Relaxed structures from a DFT study of interstitial Ga near the interface of amorphous Al2O3 on amorphous InGaZn4O7

They can include metastable forms and reference structures, such as a clean host or a free molecule. Learned potentials proposed many of the starting structures, and made any amorphous part.

A periodic cell (Al104Ga23In22O310Zn88, charge +1), relaxed in HSE06:
547
Lattice="11 11 0 -11 11 0 0 0 25.5228" pbc="T T T"
Zn 3.576 4.393 0.048
Al -7.368 12.344 0.05
Al 3.624 12.353 0.03
Zn 3.577 15.399 0.037
Zn 0.569 1.348 0.197
O -2.436 7.75 0.159
Zn 0.566 12.36 0.196
O -5.47 14.901 0.172
O 5.53 14.898 0.158
O -2.437 18.759 0.171
Al -0.307 4.586 0.31
Al -0.306 15.599 0.331
Zn 2.218 6.989 0.389
Zn -0.484 7.898 0.433
Zn -5.901 8.627 0.362
Zn 5.09 8.643 0.373
Zn 2.239 17.986 0.364
Zn -0.481 18.916 0.415
Ga -4.348 11.491 0.497
Ga 6.654 11.502 0.492
O -3.991 9.722 0.558
O 6.999 9.73 0.571
In -3.418 5.814 0.658
In -3.422 16.824 0.67
O -7.79 8.843 0.762
O 3.202 8.851 0.778
O 2.997 5.613 1.42
O -4.974 7.19 1.408
O 6.014 7.203 1.415
Zn -2.376 13.293 1.416
Zn 8.63 13.299 1.418
O 3.004 16.621 1.419
O -7.033 12.867 1.701
O 3.964 12.868 1.686
O -0.558 1.556 1.831
O -0.56 12.559 1.827
O -3.223 3.989 2.058
O -0.127 4.479 2.095
O 0.877 7.592 2.077
In -3.247 8.449 2.102
In 7.749 8.453 2.11
O -4.125 12.358 2.099
O 6.881 12.366 2.098
O -3.222 14.978 2.062
O -0.125 15.489 2.114
O 0.875 18.612 2.081
In -5.272 14.197 2.273
In 5.726 14.195 2.261
Zn 4.467 6.521 2.375
Zn 4.471 17.524 2.374
O -2.343 17.587 2.548
Zn 1.365 5.688 2.575
O -2.308 6.597 2.55
Zn -8.627 8.911 2.611
Zn 2.365 8.902 2.627
Zn 1.37 16.71 2.566
Zn -0.27 10.899 2.803
Zn 10.733 10.902 2.819
O -1.459 9.361 2.939
O -9.31 10.691 3.038
O 1.688 10.692 3.021
Ga 3.061 11.962 3.04
O -1.463 20.364 2.951
Ga -7.938 11.963 3.057
Zn 0.343 2.805 3.155
Zn 0.342 13.802 3.151
O 4.875 4.877 3.314
O 4.885 15.876 3.302
Zn -0.514 7.687 3.519
Zn -0.501 18.701 3.529
In -2.054 4.83 3.64
O -7.196 7.916 3.613
O 3.796 7.906 3.622
O -4.038 9.571 3.631
O 6.956 9.57 3.642
In -2.059 15.827 3.637
O 2.187 2.455 3.797
O -6.586 11.016 3.843
O 4.418 11.008 3.815
Zn 6.329 11.632 3.838
O 2.188 13.455 3.785
Zn -4.679 11.641 3.851
Zn 5.274 8.949 4.442
Zn -5.713 8.95 4.442
O -5.441 13.539 4.366
O 5.546 13.531 4.361
O 1.964 16.469 4.438
O 1.952 5.46 4.45
In 3.438 3.867 4.641
Ga -2.354 9.997 4.589
Ga 8.643 9.995 4.6
In 3.444 14.869 4.623
O -0.779 3.413 4.681
O -0.787 14.397 4.683
Zn -5.237 5.721 4.834
O 0.934 8.37 4.829
O -0.724 11.153 4.784
O 10.273 11.153 4.8
Zn -5.245 16.723 4.845
O 0.929 19.377 4.853
O -1.035 6.307 5.04
O -1.032 17.304 5.015
Zn 2.615 7.3 5.082
Zn 2.617 18.319 5.074
Zn 1.006 10.314 5.233
O -3.416 5.019 5.279
Zn -9.997 10.317 5.261
O -3.418 16.019 5.282
O -3.323 11.413 5.352
O 7.665 11.403 5.363
O -4.648 7.369 5.567
O 6.35 7.373 5.572
Zn -6.723 11.488 5.725
Zn 4.291 11.526 5.683
In 0.39 15.838 5.728
In 0.382 4.839 5.759
O -2.071 8.622 5.785
O -2.071 19.616 5.788
Ga -2.875 6.859 5.929
Zn -1.581 12.55 5.918
Ga -2.875 17.854 5.911
Zn 9.421 12.528 5.952
O -6.357 15.636 6.092
O 4.644 15.64 6.076
O -5.927 9.74 6.208
O 5.021 9.739 6.205
O -8.573 11.25 6.212
O 2.438 11.264 6.162
In -4.549 14.22 6.187
In 6.458 14.222 6.176
In -0.244 7.935 6.567
In -0.248 18.928 6.586
O 1.809 3.608 6.69
O 1.809 14.603 6.668
O 3.25 18.727 6.849
O 3.249 7.697 6.859
Zn -4.359 10.788 6.906
Zn 6.611 10.783 6.905
Zn 1.53 1.682 7.044
O -5.607 12.452 7.031
O 5.393 12.453 7.017
Zn 1.534 12.681 6.999
O -2.805 13.455 7.148
O 8.2 13.469 7.137
Zn -5.656 8.121 7.232
Zn 5.359 8.128 7.245
Zn 2.867 9.605 7.344
O 0.784 9.497 7.389
Zn -8.191 9.599 7.434
O 0.559 17.159 7.423
O 0.754 20.49 7.435
O 0.536 6.183 7.456
O -0.288 1.481 7.606
O -0.283 12.485 7.572
O -2.269 17.881 7.731
O -2.286 6.897 7.756
Zn 4.676 5.116 7.98
Zn 4.679 16.11 7.963
O -4.752 15.033 8.198
O 6.246 15.031 8.183
Zn 2.328 17.794 8.237
Zn 2.31 6.817 8.269
O -4.211 9.622 8.435
O 6.758 9.594 8.419
Ga 1.97 3.862 8.544
O -5.404 6.745 8.544
Zn -1.285 13.858 8.543
Ga 1.965 14.841 8.523
Zn -1.296 2.875 8.553
O 5.602 6.743 8.551
Zn 0.058 10.823 8.558
Zn -6.749 12.199 8.583
Zn 4.24 12.183 8.559
Zn 0.047 21.825 8.632
Zn -3.995 13.362 8.803
Zn 6.996 13.367 8.803
Zn -3.688 16.613 8.833
Zn -3.707 5.612 8.852
O -7.152 10.312 8.936
O 3.864 10.289 8.888
O -8.424 13.148 8.903
O 2.573 13.132 8.883
Zn -0.792 5.75 9.004
Zn -0.754 16.714 8.964
O 3.111 5.155 9.138
In 8.34 8.492 9.135
O 3.114 16.122 9.114
In -2.67 8.488 9.19
O 0.388 4.044 9.418
O -2.228 4.464 9.375
O 0.399 15.005 9.432
O -2.21 15.448 9.353
O -1.44 10.113 9.669
O 9.512 10.109 9.674
O 2.197 7.781 9.887
O -5.292 12.397 9.945
O 5.681 12.374 9.921
O 2.348 18.729 9.866
Zn -5.325 10.209 10.044
Zn 5.718 10.219 10.069
O -2.405 13.02 10.091
O 8.56 13.022 10.06
O -9.812 10.943 10.235
O 1.225 10.985 10.171
O -0.557 18.122 10.275
O -0.696 7.143 10.393
Zn 5.554 7.246 10.417
Zn -5.497 7.261 10.405
O -3.452 18.077 10.417
O -3.497 7.091 10.463
In 2.874 9.598 10.621
In -8.154 9.598 10.7
Ga -2.431 11.33 10.76
Ga 8.57 11.353 10.802
In -8.838 12.67 10.965
In 2.168 12.707 10.964
Ga -2.577 3.632 11.134
Ga 0.981 7.262 11.131
Ga -2.57 14.67 11.115
Ga 1.082 18.248 11.074
O -6.248 8.833 11.244
O 4.75 8.818 11.217
Zn 3.443 16.092 11.212
Zn 3.453 5.111 11.262
Zn -0.084 10.12 11.303
O -3.781 10.273 11.264
O 7.186 10.357 11.349
O 6.593 14.841 11.328
Zn 0.421 4.362 11.392
Ga 5.397 13.428 11.388
Ga -5.591 13.468 11.402
O -4.381 14.882 11.374
Zn 0.384 15.364 11.41
Zn -0.203 20.959 11.386
O -7.286 14.186 11.518
O 3.698 14.164 11.496
Zn -2.02 17.958 11.745
Zn -2.139 6.861 11.845
O -7.521 11.304 11.832
O 3.44 11.269 11.796
O -1.376 4.849 11.877
O -6.09 6.116 11.939
O -1.412 15.926 11.862
O 4.945 6.137 11.97
O 0.748 2.612 12.125
O 1.68 5.779 12.061
O 0.976 8.799 12.116
O 9.796 11.4 12.146
O 0.651 13.567 12.111
O 1.684 16.744 12.053
O 1.195 19.799 12.053
O -1.304 11.255 12.224
O -1.598 19.646 12.669
Zn -4.605 5.207 12.756
Zn -4.525 16.288 12.791
O 8.423 13.539 12.874
O -2.534 13.591 12.892
Zn -6.279 7.823 12.981
Zn 4.734 7.859 12.986
Zn 7.759 9.612 13.038
Zn -3.362 9.696 13.012
Ga -0.804 1.933 13.12
O -5.354 12.601 13.12
O 5.583 12.581 13.121
Ga -0.851 12.862 13.085
O -2.014 8.346 13.411
Al -6.886 11.542 13.429
Al 4.061 11.517 13.398
O -3.04 6.039 13.557
O -3.009 17.236 13.629
Zn 0.019 19.59 13.705
Zn -1.275 5.212 13.844
Zn -0.098 8.572 13.772
Zn -1.332 16.297 13.813
O 2.995 7.553 13.872
O 3.001 18.526 13.885
Al 1.998 17.067 14.039
Zn 1.565 2.661 14.12
Al 1.991 6.1 14.069
O -4.707 8.36 14.082
O 6.349 8.364 14.095
Ga 7.088 13.344 14.108
Ga -3.893 13.396 14.121
Zn 4.252 14.216 14.056
Zn -6.708 14.295 14.081
O 3.089 12.654 14.207
Zn 1.48 13.712 14.166
O 2.707 15.431 14.239
O -0.456 3.551 14.311
O 2.691 4.45 14.256
O 0.231 6.659 14.297
O 4.219 9.997 14.333
O -7.788 12.694 14.294
O -4.826 15.046 14.346
O 6.134 14.987 14.313
O 0.231 17.683 14.257
O 0.249 1.145 14.363
O -6.806 10.003 14.365
O -0.396 14.793 14.407
O 0.084 12.261 14.474
O -3.853 10.685 14.633
O 7.215 10.691 14.624
Al -3.25 7.433 14.669
O 1.243 9.689 14.772
Al 2.833 8.944 14.929
O 1.232 20.593 14.896
Al -8.148 8.906 14.955
Al -3.447 18.331 14.974
Al 5.786 9.792 15.248
Al -5.245 9.754 15.264
Al -10.624 10.988 15.589
Al 0.327 10.976 15.565
O -3.181 12.889 15.774
O 7.815 12.927 15.793
O -1.339 10.327 15.921
O -1.991 18.846 15.858
Al -0.307 3.65 16.037
O 4.324 5.685 16.023
O -4.14 6.428 15.992
O 9.71 10.442 15.995
Al -2.892 11.173 15.993
Al 8.125 11.212 16.019
Al 5.889 15.793 15.972
O 4.355 16.691 16.006
O 1.839 17.015 16.014
O 1.84 6.034 16.059
O -1.99 7.601 16.128
O 4.534 14.228 16.129
Al -0.229 14.806 16.126
Al 2.972 15.419 16.149
Al -5.119 15.784 16.061
Al 0.208 17.719 16.076
Al 2.936 4.44 16.167
O -1.066 5.283 16.177
Al 0.164 6.654 16.179
O -6.431 14.262 16.181
O -4.225 17.392 16.219
O 1.455 3.273 16.27
O 1.493 14.254 16.279
O -7.813 8.396 16.6
O 3.203 8.444 16.574
O -5.697 11.181 16.584
O 5.322 11.185 16.553
O -0.891 16.445 16.611
O -4.66 8.933 16.72
O 6.329 8.913 16.692
O -3.596 4.277 16.936
Al -2.677 5.838 16.903
O 0.407 8.33 16.937
Al -1.245 8.936 17.01
O -3.602 15.177 16.971
Al -1.289 19.969 16.982
O 0.85 11.534 17.071
O -10.103 11.588 17.077
Al -6.169 12.803 17.122
Al 4.825 12.799 17.107
O 0.317 19.194 17.092
O -1.135 2.865 17.312
O -1.151 13.907 17.254
Al 3.469 6.505 17.391
Al 3.488 17.497 17.382
Al 1.593 12.986 17.535
Al -3.025 13.558 17.511
Al 7.965 13.669 17.509
Al 1.618 2.04 17.554
Al -2.449 16.38 17.551
O -3.263 11.022 17.739
O 7.717 10.988 17.744
Al -4.612 7.536 17.825
Al 6.396 7.463 17.775
Al 1.948 8.712 17.792
Al 1.919 19.647 17.832
O 3.268 12.53 17.936
O 3.081 15.733 17.933
O 3.031 4.737 17.969
Al -4.926 10.284 17.988
Al 6.063 10.251 17.969
O -7.718 12.565 17.968
O -4.821 13.349 18.198
O 6.162 13.403 18.162
O -5.983 6.591 18.414
O 4.991 6.576 18.43
O -3.23 6.566 18.462
O 2.398 7.245 18.633
O -3.243 17.606 18.561
O 2.414 18.195 18.63
O -1.495 9.468 18.674
O -1.532 20.436 18.677
Ga -0.243 5.929 18.789
O -8.782 10.042 18.823
O 2.225 10.057 18.857
O 1.089 13.941 18.93
O 1.115 2.974 18.973
O 5.974 8.83 19.072
O -4.998 8.851 19.099
O -2.213 12.921 19.087
O 8.71 12.926 19.105
Al -0.805 14.095 19.109
O -1.836 15.595 19.107
Al -0.793 2.948 19.173
Al 8.897 11.147 19.23
Al -2.063 11.167 19.238
Al -7.671 11.344 19.246
O -1.558 4.586 19.344
O -5.913 11.15 19.345
O 5.095 11.161 19.323
Al 3.335 11.366 19.265
Al 2.57 4.168 19.545
Al 2.505 15.184 19.476
Al -5.213 14.102 19.717
Al 5.732 14.099 19.7
O -4.534 4.696 20.001
Al -5.813 5.932 20.049
O 1.075 5.336 20.111
Al -2.843 5.598 20.055
Al 5.187 5.941 20.059
Al -0.976 8.572 20.07
O -7.004 14.115 20.13
O 3.94 14.105 20.094
O -4.549 15.708 20.052
O 1.141 16.293 20.074
Al -0.998 19.526 20.07
O 0.746 8.436 20.195
O 10.66 11.256 20.218
Al -2.824 16.649 20.151
O 0.732 19.426 20.162
O -0.328 11.258 20.274
Al 2.029 17.959 20.334
O -1.629 7.009 20.373
Al 2.129 7.06 20.373
Al -9.833 10.164 20.388
Al 1.188 10.18 20.434
O -1.678 18.019 20.461
O 3.543 5.59 20.608
Al -5.951 8.64 20.577
Al 5.079 8.655 20.576
O -3.233 10.816 20.558
O 7.751 10.808 20.57
O 3.58 16.575 20.628
O -8.561 11.425 20.778
O 2.452 11.44 20.804
Al -4.882 11.342 20.874
Al 6.109 11.362 20.863
O -0.469 14.035 20.946
O -0.419 2.9 20.995
O -7.676 8.334 20.977
O 3.351 8.352 20.998
O -5.031 13.076 21.144
O 5.905 13.084 21.134
O -5.133 7.146 21.164
O 5.855 7.152 21.184
Al 0.578 15.36 21.426
Al 0.525 4.287 21.451
O -1.504 9.176 21.636
Al -0.2 1.309 21.73
O -5.682 9.975 21.665
O 5.309 10 21.661
Al -0.251 12.438 21.679
O -1.482 20.197 21.654
Al 4.255 13.636 21.839
Al -6.651 13.621 21.852
O 2.172 3.796 21.999
O -2.628 5.582 21.957
O 2.198 14.763 22.04
O -2.62 16.559 22.021
O 1.867 6.662 22.138
Al -1.967 7.306 22.144
O 1.851 17.64 22.134
Al -2.588 10.495 22.23
Al 8.392 10.479 22.24
Al -1.966 18.306 22.188
O -10.121 10.185 22.339
O 0.937 10.102 22.371
Al 3.281 5.335 22.509
O -1.76 12.132 22.53
Al 3.293 16.33 22.498
Al -8.622 11.33 22.57
Al 2.349 11.337 22.599
O 9.261 12.089 22.553
Al -7.998 8.053 22.745
O -6.996 12.137 22.737
Al 3.01 8.074 22.78
O 3.966 12.155 22.772
O -6.275 15.086 22.814
O 4.722 15.081 22.808
O -0.247 4.835 22.94
O 1.07 12.637 22.936
O 1.132 1.631 22.965
O -3.356 7.933 22.989
O 7.633 7.94 23.001
O -4.154 11.325 22.99
O 6.84 11.341 22.994
O -0.207 15.823 22.959
O -6.765 6.815 23.149
Al -5.004 7.201 23.063
Al 5.987 7.21 23.082
O 4.228 6.811 23.158
O -0.552 7.496 23.227
Al -2.081 4.628 23.314
Al -2.041 15.597 23.341
O -0.55 18.505 23.26
Al -0.375 9.306 23.381
Al -5.917 10.557 23.383
Al 5.075 10.577 23.384
O -3.439 14.387 23.402
O 7.563 14.384 23.37
Al -0.397 20.325 23.366
O 3.262 9.85 23.484
O -7.756 9.855 23.459
Al -3.096 12.668 23.548
Al 7.922 12.667 23.544
Al 0.825 6.361 23.636
Al 0.83 17.364 23.646
Al 1.685 3.259 23.771
Al 1.654 14.28 23.772
O -2.028 9.941 23.886
O 8.952 9.937 23.905
Al -4.949 15.226 24.011
Al 6.048 15.209 23.992
O 2.278 5.075 24.067
O -5.24 8.857 24.076
O 5.753 8.865 24.083
O 2.288 16.098 24.078
O -4.425 5.863 24.18
O 1.952 7.866 24.224
O -4.448 16.883 24.212
O 1.953 18.875 24.204
Al -3.293 8.879 24.54
Al 7.693 8.881 24.557
O -7.937 13.734 24.747
O 3.024 13.745 24.758
Al -8.875 9.578 24.996
Al 2.122 9.574 25.008
O 0.422 3.171 25.087
O -1.923 4.744 25.102
O 0.303 9.522 25.084
O -5.948 11.403 25.076
O 5.053 11.415 25.078
O 0.403 14.18 25.096
O -1.918 15.752 25.121
O 0.307 20.543 25.062
O -2.982 12.472 25.267
O 8.018 12.49 25.267
O 0.343 6.155 25.395
O 0.352 17.164 25.411
O -8.813 11.323 25.508
O 2.175 11.33 25.474
